Relaxed structures from a DFT study of Pd on Ge's site at the 30° Shockley partial in Ge (Fd-3m)

They can include metastable forms and reference structures, such as a clean host or a free molecule. Learned potentials proposed many of the starting structures, and made any amorphous part.

The defect in the dipole's cell (Ge575Pd), relaxed in r2SCAN:
576
Lattice="21.4749 -19.7064 0.976 20.3655 19.7064 -0.8394 0 0 16.0607" pbc="T T T"
Ge 12.513 9.425 -0.346
Ge 28.773 10.253 -0.269
Ge 17.225 6.146 -0.167
Ge 26.499 6.96 -0.176
Ge 19.526 9.416 -0.154
Ge 26.474 9.41 -0.191
Ge 14.852 10.24 -0.226
Ge 14.875 12.714 -0.211
Ge 17.28 3.687 -0.095
Ge 24.253 3.683 -0.07
Ge 24.193 6.138 -0.13
Ge 19.548 6.958 -0.135
Ge 21.846 10.233 -0.146
Ge 21.851 12.692 -0.119
Ge 17.218 13.517 -0.135
Ge 24.166 13.513 -0.143
Ge 17.27 15.979 -0.06
Ge 24.202 15.97 -0.078
Ge 21.949 2.859 -0.049
Ge 19.611 16.803 -0.032
Ge 19.754 -0.417 0.088
Ge 15.201 0.405 0.074
Ge 22.055 0.403 0.068
Ge 12.935 -0.429 0.156
Ge 12.971 -2.9 0.29
Ge 26.905 -2.866 0.262
Ge 31.687 -3.566 0.415
Ge 10.748 -6.301 0.467
Ge 31.677 -6.077 0.504
Ge 10.741 -3.894 0.463
Ge 8.411 -7.022 0.59
Ge 6.138 -2.894 0.703
Ge 34.076 -2.723 0.679
Ge 6.196 -0.409 0.877
Ge 3.938 0.428 0.975
Ge 41.261 -0.431 1.117
Ge 38.966 0.408 1.163
Ge 4.227 2.886 1.204
Ge 6.598 3.687 1.281
Pd 34.241 -0.409 1.395
Ge 6.647 6.156 1.368
Ge 34.561 3.761 1.527
Ge 34.583 6.203 1.554
Ge 8.997 6.943 1.576
Ge 11.347 10.282 1.629
Ge 13.712 6.138 1.742
Ge 29.964 7.008 1.692
Ge 29.946 9.448 1.706
Ge 9.598 -0.651 1.795
Ge 11.435 2.811 1.752
Ge 32.271 2.951 1.792
Ge 13.755 3.671 1.83
Ge 27.673 6.15 1.819
Ge 16.04 6.961 1.823
Ge 16.028 9.427 1.795
Ge 18.359 10.237 1.849
Ge 25.315 10.226 1.824
Ge 25.314 12.677 1.845
Ge 18.462 2.862 1.937
Ge 25.43 2.864 1.937
Ge 20.775 3.679 1.945
Ge 27.725 3.695 1.88
Ge 20.716 6.135 1.882
Ge 23.029 6.953 1.876
Ge 23.004 9.408 1.859
Ge 18.372 12.699 1.875
Ge 20.698 13.517 1.897
Ge 25.572 0.408 2.027
Ge 20.746 15.977 1.969
Ge 23.07 16.804 1.953
Ge 16.291 -0.419 2.135
Ge 23.268 -0.418 2.064
Ge 30.215 -0.377 2.055
Ge 11.748 0.383 2.135
Ge 18.592 0.408 2.092
Ge 18.751 -16.826 2.199
Ge 21.075 -15.989 2.177
Ge 21.075 -3.69 2.208
Ge 16.425 -2.876 2.227
Ge 23.39 -2.873 2.211
Ge 21.132 -13.53 2.254
Ge 16.523 -12.689 2.315
Ge 23.461 -12.709 2.265
Ge 16.526 -10.237 2.339
Ge 23.482 -10.246 2.296
Ge 18.838 -9.42 2.296
Ge 25.813 -9.431 2.341
Ge 18.816 -6.965 2.281
Ge 25.807 -6.965 2.318
Ge 21.131 -6.147 2.268
Ge 14.132 -3.71 2.294
Ge 28.11 -3.676 2.306
Ge 14.175 -6.165 2.352
Ge 28.141 -6.143 2.395
Ge 9.581 -3.008 2.436
Ge 30.443 -2.812 2.374
Ge 30.494 -10.273 2.504
Ge 11.898 -9.46 2.467
Ge 11.884 -7.021 2.486
Ge 32.841 -6.931 2.552
Ge 7.255 -6.216 2.615
Ge 32.399 0.626 2.602
Ge 35.172 -6.097 2.731
Ge 7.276 -3.778 2.655
Ge 35.201 -3.587 2.765
Ge 7.573 0.376 2.799
Ge 37.58 -2.871 2.92
Ge 2.819 -0.429 2.974
Ge 0.533 0.416 3.032
Ge 37.733 -0.401 3.118
Ge 35.449 0.512 3.312
Ge 7.799 2.824 3.271
Ge 35.68 2.952 3.523
Ge 10.176 6.084 3.62
Ge 33.432 7.014 3.585
Ge 10.171 3.585 3.684
Ge 31.107 3.891 3.74
Ge 31.096 6.297 3.717
Ge 12.511 6.944 3.719
Ge 12.514 9.432 3.667
Ge 28.791 10.238 3.743
Ge 17.22 6.14 3.847
Ge 26.51 6.966 3.833
Ge 26.481 9.417 3.821
Ge 14.845 10.267 3.776
Ge 14.858 12.752 3.785
Ge 14.952 2.854 3.882
Ge 28.881 2.892 3.894
Ge 17.274 3.679 3.922
Ge 24.261 3.681 3.94
Ge 24.204 6.137 3.881
Ge 19.543 6.954 3.879
Ge 19.526 9.414 3.858
Ge 21.847 10.234 3.867
Ge 21.859 12.693 3.891
Ge 17.205 13.535 3.876
Ge 24.178 13.514 3.868
Ge 24.223 15.973 3.93
Ge 28.956 0.423 4.015
Ge 21.957 2.86 3.962
Ge 17.252 16 3.952
Ge 19.592 16.812 3.986
Ge 19.802 -0.414 4.089
Ge 26.677 -0.415 4.079
Ge 15.078 0.402 4.122
Ge 22.103 0.406 4.067
Ge 22.21 -16.82 4.174
Ge 17.636 -15.969 4.238
Ge 24.552 -15.988 4.196
Ge 17.599 -3.694 4.234
Ge 24.575 -3.692 4.24
Ge 19.903 -2.87 4.204
Ge 12.769 -0.455 4.233
Ge 17.668 -13.514 4.304
Ge 24.616 -13.527 4.276
Ge 19.985 -12.696 4.272
Ge 26.957 -12.715 4.34
Ge 19.996 -10.238 4.301
Ge 22.317 -9.423 4.301
Ge 15.348 -6.97 4.347
Ge 22.3 -6.964 4.284
Ge 24.624 -6.151 4.31
Ge 17.655 -6.148 4.29
Ge 12.973 -2.903 4.311
Ge 26.897 -2.863 4.277
Ge 13.07 -10.261 4.444
Ge 26.987 -10.244 4.364
Ge 15.369 -9.421 4.358
Ge 29.341 -6.943 4.433
Ge 29.327 -9.428 4.483
Ge 10.702 -6.173 4.49
Ge 31.677 -6.08 4.526
Ge 10.685 -3.71 4.493
Ge 31.694 -3.581 4.459
Ge 8.408 -7.021 4.605
Ge 6.183 -2.926 4.707
Ge 34.078 -2.81 4.833
Ge 6.393 -0.459 4.82
Ge 4.09 0.407 4.935
Ge 41.172 -0.42 5.14
Ge 32.286 0.686 5.125
Ge 38.864 0.426 5.202
Ge 4.25 2.875 5.205
Ge 34.425 -0.391 5.343
Ge 6.612 3.678 5.275
Ge 6.655 6.149 5.371
Ge 34.575 3.826 5.542
Ge 34.584 6.251 5.587
Ge 9.001 6.939 5.586
Ge 11.345 10.275 5.646
Ge 32.279 3.047 5.687
Ge 11.404 2.793 5.781
Ge 13.738 3.654 5.849
Ge 13.701 6.126 5.759
Ge 27.664 6.16 5.842
Ge 16.032 6.958 5.831
Ge 29.954 7.025 5.762
Ge 16.023 9.428 5.796
Ge 29.943 9.46 5.751
Ge 25.316 10.223 5.838
Ge 18.468 2.862 5.948
Ge 27.709 3.706 5.891
Ge 20.72 6.135 5.893
Ge 23.032 6.952 5.886
Ge 23.005 9.407 5.87
Ge 18.357 10.236 5.856
Ge 18.374 12.699 5.876
Ge 25.309 12.672 5.865
Ge 20.702 13.518 5.902
Ge 30.237 -0.358 5.997
Ge 25.419 2.867 5.961
Ge 20.779 3.679 5.956
Ge 20.755 15.978 5.97
Ge 23.081 16.807 5.955
Ge 16.329 -0.421 6.1
Ge 23.242 -0.418 6.107
Ge 18.62 0.408 6.073
Ge 25.537 0.412 6.084
Ge 18.739 -16.816 6.23
Ge 21.069 -15.987 6.198
Ge 21.074 -3.688 6.225
Ge 16.43 -2.877 6.233
Ge 23.388 -2.872 6.228
Ge 21.128 -13.527 6.271
Ge 16.533 -12.673 6.331
Ge 23.456 -12.704 6.284
Ge 23.481 -10.241 6.313
Ge 18.842 -9.412 6.315
Ge 18.816 -6.959 6.302
Ge 25.809 -6.961 6.334
Ge 21.13 -6.144 6.286
Ge 14.138 -3.713 6.316
Ge 28.11 -3.663 6.326
Ge 11.576 0.357 6.257
Ge 16.53 -10.226 6.357
Ge 25.812 -9.427 6.359
Ge 14.181 -6.167 6.36
Ge 28.141 -6.134 6.409
Ge 30.441 -2.8 6.394
Ge 30.494 -10.28 6.518
Ge 11.898 -9.461 6.457
Ge 11.888 -7.025 6.45
Ge 32.838 -6.944 6.576
Ge 7.249 -6.223 6.636
Ge 9.551 -3.002 6.585
Ge 7.255 -3.787 6.703
Ge 35.182 -6.147 6.78
Ge 35.217 -3.674 6.857
Ge 2.874 -0.424 6.918
Ge 7.391 0.411 6.92
Ge 37.58 -2.88 6.956
Ge 0.58 0.418 6.986
Ge 37.742 -0.412 7.235
Ge 9.529 -0.648 7.255
Ge 7.762 2.844 7.303
Ge 35.453 0.46 7.409
Ge 35.655 2.925 7.514
Ge 10.166 6.083 7.639
Ge 33.425 7.034 7.617
Ge 10.152 3.59 7.705
Ge 31.129 6.194 7.737
Ge 12.505 6.938 7.735
Ge 12.514 9.421 7.68
Ge 31.144 3.741 7.754
Ge 26.474 9.413 7.839
Ge 14.854 10.234 7.796
Ge 28.773 10.256 7.764
Ge 14.881 12.704 7.808
Ge 14.967 2.853 7.894
Ge 28.866 2.902 7.903
Ge 17.282 3.687 7.931
Ge 17.226 6.146 7.855
Ge 24.192 6.139 7.9
Ge 19.549 6.957 7.89
Ge 26.497 6.964 7.853
Ge 19.527 9.416 7.868
Ge 21.848 10.233 7.88
Ge 21.853 12.692 7.904
Ge 17.221 13.514 7.888
Ge 24.168 13.512 7.883
Ge 24.205 15.97 7.947
Ge 29.051 0.452 7.999
Ge 21.947 2.86 7.98
Ge 24.249 3.685 7.959
Ge 17.279 15.975 7.962
Ge 19.62 16.804 7.996
Ge 19.756 -0.415 8.117
Ge 26.755 -0.409 8.082
Ge 15.203 0.405 8.104
Ge 22.057 0.405 8.094
Ge 22.226 -16.82 8.182
Ge 24.566 -15.992 8.198
Ge 19.895 -2.87 8.221
Ge 12.937 -0.43 8.186
Ge 17.612 -15.975 8.263
Ge 17.661 -13.518 8.325
Ge 24.622 -13.53 8.283
Ge 19.979 -12.702 8.29
Ge 26.963 -12.725 8.349
Ge 19.996 -10.243 8.317
Ge 22.316 -9.424 8.318
Ge 22.301 -6.965 8.3
Ge 17.644 -6.145 8.308
Ge 24.624 -6.149 8.325
Ge 17.591 -3.69 8.251
Ge 24.573 -3.689 8.256
Ge 12.972 -2.901 8.32
Ge 26.894 -2.863 8.294
Ge 26.987 -10.252 8.376
Ge 15.363 -9.422 8.378
Ge 15.337 -6.973 8.367
Ge 29.331 -6.95 8.448
Ge 13.049 -10.23 8.47
Ge 29.324 -9.435 8.496
Ge 10.75 -6.304 8.5
Ge 31.665 -6.091 8.545
Ge 10.743 -3.896 8.495
Ge 31.669 -3.594 8.484
Ge 8.411 -7.02 8.621
Ge 6.141 -2.897 8.729
Ge 34.041 -2.83 8.873
Ge 6.194 -0.41 8.896
Ge 3.935 0.427 8.992
Ge 41.296 -0.431 9.134
Ge 39.02 0.417 9.19
Ge 4.226 2.883 9.233
Ge 6.596 3.684 9.31
Ge 34.259 -0.389 9.396
Ge 6.645 6.151 9.396
Ge 34.564 3.772 9.565
Ge 34.583 6.21 9.596
Ge 8.995 6.936 9.605
Ge 29.953 7.027 9.738
Ge 29.941 9.461 9.748
Ge 11.347 10.265 9.659
Ge 9.594 -0.652 9.822
Ge 11.434 2.809 9.781
Ge 32.259 3.006 9.788
Ge 13.713 6.134 9.77
Ge 16.043 6.952 9.847
Ge 16.034 9.413 9.815
Ge 13.755 3.669 9.86
Ge 27.709 3.706 9.915
Ge 20.716 6.137 9.912
Ge 27.665 6.16 9.854
Ge 23.029 6.954 9.907
Ge 23.003 9.409 9.888
Ge 18.362 10.23 9.872
Ge 25.315 10.227 9.855
Ge 18.381 12.69 9.896
Ge 25.312 12.678 9.875
Ge 20.705 13.513 9.922
Ge 18.462 2.865 9.968
Ge 25.419 2.868 9.971
Ge 20.776 3.681 9.976
Ge 20.758 15.972 9.994
Ge 23.078 16.803 9.98
Ge 23.254 -0.418 10.1
Ge 30.096 -0.391 10.075
Ge 18.596 0.41 10.123
Ge 25.549 0.412 10.067
Ge 18.763 -16.817 10.234
Ge 21.084 -15.986 10.208
Ge 21.072 -3.69 10.239
Ge 23.384 -2.873 10.242
Ge 16.294 -0.418 10.166
Ge 11.745 0.382 10.165
Ge 21.136 -13.528 10.284
Ge 23.463 -12.71 10.296
Ge 23.481 -10.248 10.327
Ge 18.838 -9.419 10.328
Ge 18.815 -6.964 10.313
Ge 25.801 -6.97 10.349
Ge 21.128 -6.146 10.299
Ge 14.132 -3.709 10.326
Ge 28.087 -3.682 10.343
Ge 16.426 -2.874 10.258
Ge 16.525 -12.685 10.351
Ge 16.526 -10.235 10.373
Ge 25.81 -9.435 10.372
Ge 14.176 -6.163 10.384
Ge 28.129 -6.148 10.427
Ge 30.408 -2.823 10.42
Ge 32.246 0.644 10.409
Ge 30.492 -10.284 10.533
Ge 11.897 -9.457 10.511
Ge 11.884 -7.018 10.524
Ge 9.58 -3.009 10.466
Ge 32.844 -6.956 10.585
Ge 7.254 -6.217 10.648
Ge 7.275 -3.778 10.686
Ge 35.196 -6.174 10.78
Ge 35.242 -3.709 10.849
Ge 7.565 0.373 10.827
Ge 37.611 -2.907 10.956
Ge 2.837 -0.43 10.999
Ge 0.557 0.413 11.057
Ge 37.898 -0.449 11.18
Ge 35.645 0.387 11.3
Ge 7.796 2.82 11.3
Ge 35.697 2.87 11.511
Ge 10.174 6.077 11.65
Ge 33.436 6.995 11.633
Ge 10.169 3.58 11.714
Ge 12.51 6.934 11.749
Ge 12.516 9.418 11.697
Ge 31.104 3.88 11.764
Ge 31.095 6.288 11.75
Ge 14.857 10.223 11.808
Ge 28.788 10.241 11.784
Ge 14.885 12.688 11.817
Ge 14.951 2.854 11.913
Ge 28.873 2.891 11.916
Ge 17.219 6.14 11.879
Ge 24.201 6.139 11.915
Ge 19.543 6.955 11.91
Ge 26.506 6.969 11.869
Ge 19.525 9.414 11.889
Ge 26.478 9.42 11.855
Ge 21.846 10.233 11.898
Ge 21.859 12.692 11.923
Ge 17.222 13.502 11.904
Ge 24.177 13.513 11.9
Ge 21.955 2.862 11.996
Ge 17.274 3.68 11.953
Ge 24.258 3.683 11.976
Ge 17.281 15.96 11.981
Ge 24.223 15.972 11.962
Ge 19.613 16.799 12.015
Ge 19.802 -0.413 12.125
Ge 26.651 -0.415 12.122
Ge 22.102 0.407 12.107
Ge 28.916 0.421 12.054
Ge 22.214 -16.822 12.206
Ge 24.554 -15.99 12.227
Ge 19.901 -2.869 12.236
Ge 15.077 0.402 12.152
Ge 17.631 -15.988 12.27
Ge 17.668 -13.529 12.336
Ge 24.616 -13.529 12.307
Ge 19.983 -12.705 12.302
Ge 19.993 -10.246 12.332
Ge 22.313 -9.429 12.331
Ge 22.294 -6.97 12.315
Ge 17.653 -6.15 12.322
Ge 24.617 -6.156 12.34
Ge 17.598 -3.696 12.266
Ge 24.562 -3.698 12.272
Ge 12.973 -2.901 12.342
Ge 26.876 -2.865 12.31
Ge 12.768 -0.454 12.263
Ge 26.956 -12.719 12.37
Ge 26.985 -10.249 12.393
Ge 15.368 -9.425 12.392
Ge 15.347 -6.973 12.38
Ge 13.072 -10.274 12.485
Ge 29.324 -9.437 12.511
Ge 29.335 -6.954 12.459
Ge 10.699 -6.168 12.524
Ge 10.683 -3.706 12.526
Ge 31.689 -3.608 12.483
Ge 8.405 -7.018 12.641
Ge 31.673 -6.101 12.551
Ge 6.182 -2.926 12.739
Ge 34.085 -2.876 12.848
Ge 6.393 -0.459 12.855
Ge 4.089 0.405 12.972
Ge 32.339 0.617 12.977
Ge 41.239 -0.436 13.184
Ge 38.958 0.403 13.24
Ge 4.25 2.874 13.239
Ge 34.481 -0.458 13.277
Ge 6.612 3.675 13.307
Ge 6.654 6.146 13.402
Ge 34.6 3.722 13.568
Ge 34.598 6.176 13.615
Ge 9 6.935 13.616
Ge 32.295 2.968 13.667
Ge 11.345 10.264 13.675
Ge 11.403 2.792 13.813
Ge 13.701 6.124 13.792
Ge 29.961 7.007 13.799
Ge 16.026 9.419 13.839
Ge 29.945 9.448 13.785
Ge 13.737 3.652 13.881
Ge 27.716 3.701 13.924
Ge 20.717 6.137 13.926
Ge 27.666 6.155 13.874
Ge 16.033 6.952 13.87
Ge 23.03 6.954 13.919
Ge 23.002 9.408 13.904
Ge 18.359 10.23 13.893
Ge 25.312 10.224 13.872
Ge 18.377 12.691 13.918
Ge 25.307 12.673 13.898
Ge 20.704 13.513 13.938
Ge 30.282 -0.371 13.974
Ge 18.466 2.864 13.981
Ge 25.423 2.865 13.994
Ge 20.778 3.681 13.99
Ge 20.758 15.972 14.008
Ge 23.082 16.806 13.99
Ge 16.327 -0.421 14.132
Ge 23.245 -0.419 14.15
Ge 18.618 0.409 14.107
Ge 25.542 0.409 14.134
Ge 21.068 -15.992 14.232
Ge 18.743 -16.832 14.26
Ge 21.128 -13.532 14.302
Ge 23.455 -12.707 14.315
Ge 23.479 -10.245 14.343
Ge 18.837 -9.423 14.345
Ge 18.813 -6.967 14.333
Ge 21.127 -6.149 14.317
Ge 14.137 -3.713 14.347
Ge 21.071 -3.691 14.258
Ge 28.101 -3.669 14.346
Ge 16.429 -2.877 14.264
Ge 23.383 -2.874 14.261
Ge 11.574 0.357 14.289
Ge 16.529 -12.695 14.361
Ge 16.526 -10.242 14.388
Ge 25.812 -9.43 14.389
Ge 25.807 -6.964 14.363
Ge 14.18 -6.167 14.391
Ge 28.14 -6.139 14.434
Ge 30.433 -2.81 14.406
Ge 30.494 -10.285 14.547
Ge 11.897 -9.463 14.488
Ge 11.887 -7.025 14.481
Ge 32.839 -6.956 14.601
Ge 9.548 -2.998 14.616
Ge 7.246 -6.22 14.67
Ge 7.253 -3.784 14.737
Ge 35.196 -6.204 14.789
Ge 35.238 -3.75 14.854
Ge 37.601 -2.918 14.965
Ge 2.883 -0.426 14.967
Ge 0.591 0.411 15.041
Ge 7.389 0.412 14.956
Ge 37.772 -0.451 15.218
Ge 9.527 -0.646 15.289
Ge 7.762 2.845 15.336
Ge 35.437 0.234 15.442
Ge 35.623 2.774 15.567
Ge 33.434 7.008 15.63
Ge 10.152 3.591 15.737
Ge 10.166 6.085 15.671
Ge 31.184 3.67 15.777
Ge 31.149 6.142 15.758
Ge 12.505 6.94 15.768
Ge 14.966 2.854 15.925
Ge 28.885 2.886 15.927
Ge 29.136 0.442 16.026
Ge 26.808 -0.411 16.115
Ge 22.225 -16.822 16.215
Ge 24.566 -15.993 16.232
Ge 17.573 -16.028 16.292
Ge 24.622 -13.529 16.315
Ge 19.967 -12.721 16.319
Ge 19.988 -10.256 16.347
Ge 22.311 -9.431 16.348
Ge 22.3 -6.969 16.33
Ge 17.642 -6.149 16.338
Ge 17.59 -3.693 16.282
Ge 24.577 -3.689 16.285
Ge 19.894 -2.872 16.253
Ge 17.643 -13.555 16.354
Ge 26.965 -12.724 16.38
Ge 26.989 -10.249 16.406
Ge 15.362 -9.429 16.404
Ge 15.336 -6.977 16.395
Ge 24.627 -6.151 16.355
Ge 13.052 -10.249 16.489
Ge 29.329 -9.431 16.525
Ge 29.337 -6.942 16.472
